* monoclinic Ca$_2$CeHfAs$_4$ (P2/m): r2SCAN shifted to the HSE06 gap real part of the refractive index for E ∥ a at 589 nm 3.14, b-axis refractive index at 589 nm 3.37, refractive index along c* at a wavelength of 589 nm 3.34
* monoclinic K$_2$PuSe$_3$ (C2/m): r2SCAN+rVV10 shifted to the HSE06 gap RI at 589 nm (28° from the c axis) 2.63, n (λ = 589 nm, E at 47° to a) 2.68, b-axis refractive index at 589 nm 2.59
* rhombohedral yttrium oxychloride: r2SCAN+rVV10 shifted to the HSE06 gap ordinary-ray index of refraction at a wavelength of 589 nm 1.87, c-axis refractive index at 589 nm 1.85
* trigonal TlLaSnBr$_6$ (P$\bar{3}$1c): r2SCAN+rVV10 shifted to the HSE06 gap ordinary-ray index of refraction at a wavelength of 589 nm 2.10, c-axis refractive index at 589 nm 2.04
* trigonal bismuth selenide (P$\bar{3}$m1): r2SCAN+rVV10 shifted to the HSE06 gap ordinary-ray index of refraction at a wavelength of 589 nm 5.72, c-axis refractive index at 589 nm 4.70
* RbLiMo3O10 (Pnma): r2SCAN shifted to the HSE06 gap real part of the refractive index for E ∥ a at 589 nm 2.09, b-axis refractive index at 589 nm 2.07, c-axis refractive index at 589 nm 2.07
* monoclinic C$_8$H$_{12}$N$_6$NiO$_2$S$_2$ (P2$_1$/c): r2SCAN+rVV10 shifted to the HSE06 gap 589 nm index of refraction with vibration direction approximately normal to (100) 1.57, b-axis refractive index at 589 nm 1.68, RI at 589 nm (10° from the c axis) 1.73
* cesium bismuth bromide perovskite: r2SCAN shifted to the HSE06 gap + spin-orbit coupling ordinary-ray index of refraction at a wavelength of 589 nm 2.37, c-axis refractive index at 589 nm 2.38
* scheelite-type NH$_4$TcO$_4$: r2SCAN+rVV10 shifted to the HSE06 gap ordinary-ray index of refraction at a wavelength of 589 nm 1.99, c-axis refractive index at 589 nm 1.97
* PbIn2Br2Cl2 (C2/m): r2SCAN+rVV10 shifted to the HSE06 gap c-axis refractive index at 589 nm 2.35, b-axis refractive index at 589 nm 2.41, refractive index along a* (λ = 589 nm) 2.67
* rhombohedral HgMnCl$_6$ (R$\bar{3}$m): r2SCAN+U+rVV10 shifted to the HSE06 gap ordinary-ray index of refraction at a wavelength of 589 nm 2.68, c-axis refractive index at 589 nm 2.19
* Ba2RhRuO6 (C2/m): r2SCAN shifted to the HSE06 gap n (λ = 589 nm, E at 46° to a) 3.07, b-axis refractive index at 589 nm 3.13, RI at 589 nm (28° from the c axis) 3.23
* monoclinic RbNaAgAs (P2$_1$/m): r2SCAN+rVV10 shifted to the HSE06 gap RI at 589 nm (38° from the c axis) 2.84, b-axis refractive index at 589 nm 3.40, n (λ = 589 nm, E at 52° to a) 3.50
* monoclinic TeSe$_5$ (C2): r2SCAN+rVV10 shifted to the HSE06 gap real part of the refractive index for E ∥ a at 589 nm 3.93, b-axis refractive index at 589 nm 4.03, c-axis refractive index at 589 nm 5.28
* monoclinic SrInF$_5$ (C2/c): r2SCAN shifted to the HSE06 gap c-axis refractive index at 589 nm 1.41, b-axis refractive index at 589 nm 1.41, refractive index along a* (λ = 589 nm) 1.42
* triclinic Ba$_2$YAlSe$_5$ (P$\bar{1}$): r2SCAN+rVV10 shifted to the HSE06 gap 589 nm index of refraction with vibration direction approximately normal to (100) 2.44, RI at 589 nm (16° from the c axis) 2.46, b-axis refractive index at 589 nm 2.50
* monoclinic K$_3$In$_2$I$_5$ (C2/m): r2SCAN+rVV10 shifted to the HSE06 gap RI at 589 nm (54° from the c axis) 2.13, n (λ = 589 nm, E at 25° to a) 2.21, b-axis refractive index at 589 nm 2.21
* monoclinic Ba$_3$PbO$_4$ (C2/m): r2SCAN shifted to the HSE06 gap + spin-orbit coupling n (λ = 589 nm, E at 5° to a) 2.17, b-axis refractive index at 589 nm 2.19, n(589 nm) nearly ⊥ ab 2.22
* monoclinic KLiInBr$_3$ (P2$_1$/m): r2SCAN+rVV10 shifted to the HSE06 gap n (λ = 589 nm, E at 24° to a) 1.88, b-axis refractive index at 589 nm 1.91, RI at 589 nm (25° from the c axis) 1.93
* tetragonal praseodymium oxyiodide (P4/nmm): r2SCAN+rVV10 shifted to the HSE06 gap ordinary-ray index of refraction at a wavelength of 589 nm 2.22, c-axis refractive index at 589 nm 2.11
* triclinic MnP$_2$S$_8$ (P$\bar{1}$): r2SCAN+rVV10 shifted to the HSE06 gap RI at 589 nm (32° from the c axis) 2.65, refractive index at 589 nm for light polarized at 21° to b 2.81, n (λ = 589 nm, E at 29° to a) 3.63
* orthorhombic K$_2$P$_2$S$_6$ (Immm): r2SCAN+rVV10 shifted to the HSE06 gap real part of the refractive index for E ∥ a at 589 nm 2.30, b-axis refractive index at 589 nm 2.05, c-axis refractive index at 589 nm 2.27
* SrLa2PtO5 (P4/mbm): r2SCAN shifted to the HSE06 gap ordinary-ray index of refraction at a wavelength of 589 nm 2.25, c-axis refractive index at 589 nm 2.28
* MgFeNpO6 (P-31c): r2SCAN+U shifted to the HSE06 gap ordinary-ray index of refraction at a wavelength of 589 nm 2.56, c-axis refractive index at 589 nm 2.45